Simulation summary

| formula | symmetry | system | theory | remark | result |
|---|---|---|---|---|---|
| YSc5S6 | C2/m | (010) surface, 5.5 Å film | PBEsol | - | DOS within ~0.2 eV of E_F 0.539 states/eV per atom |
| Ta2MoGe2Si4 | C2 | - | r2SCAN+SOC | doubtful: it includes the strain energy of another functional's geometry | formation energy from the elements -0.3 eV/atom |
| IrCo2Ni2Al5 | No. 99 | - | MVS | - | DOS within ~0.2 eV of E_F 0.315 states/eV per atom; spin polarisation near the Fermi level 20.10 %; largest local magnetic moment (spin contribution) 0.824 μB |
| Hf2TiAl3 | No. 194 | - | PBEsol | - | DOS within ~0.4 eV of E_F 0.908 states/eV per atom; Hill-averaged shear modulus G_H 72.55 GPa; Young's modulus E in the Hill approximation 181.2 GPa; elastic stiffness constant C11 223.3 GPa; elastic stiffness constant C12 60.63 GPa; elastic stiffness constant C13 78.01 GPa |
| Sn3S4Se2 | - | arsenic substituting for selenium in a sheet, 25% As doping | PBEsol+D3 | doubtful | work function Φ 6.1 eV |
| W3MoS8 | No. 6 | 2D form, N = 2 layers | TM | doubtful | ionization energy 5.4 eV |
| Ga3TeSeS | No. 8 | - | PBEsol+D3(BJ) | - | electron effective mass m* 0.16 m_0 |
| Pt4Mg5Ga | No. 12 | - | HSE12s+SOC | - | calculated VBM–CBM gap 0.0 eV |
| Co4V2SiGe3 | No. 38 | - | r2SCAN | - | formation energy from the elements 0.0 eV/atom |
| Pt3In2 | No. 194 | silver substituting for platinum, 1/24 substitution | PBEsol | - | DOS within ~0.4 eV of E_F 0.226 states/eV per atom |
| Mg2LaPt | Cmcm | In substituting for Mg, 1 in 12 | r2SCAN+SOC | doubtful: it includes the strain energy of another functional's geometry | substitution energy -0.6 eV |
| BaIr2Sn2 | P4/nmm | (100) surface, 9.1 Å film | r2SCAN | - | specific surface energy 0.9 J m⁻² |
| Ti3VN4 | Pm-3m | - | PBEsol+SOC | - | DOS within ~0.4 eV of E_F 0.562 states/eV per atom; largest local magnetic moment (spin contribution) 0.642 μB; highest atom-resolved orbital moment m_L in absolute value 0.014 μB |
| Mo4S5Se2Te | No. 6 | 2D form, layer number N = 1 | LDA | - | calculated VBM–CBM gap 1.7 eV |
| Ti2NbSn | No. 123 | - | MS-PBEl | - | DOS within ~0.4 eV of E_F 0.853 states/eV per atom |
| V4GaGe | No. 123 | - | r2SCAN | - | a 3.153 Å; c-axis lattice parameter 8.196 Å; mass per unit volume 7.054 g/cc; average distance from each atom to its closest neighbor 2.582 Å; minimum interatomic distance 2.548 Å |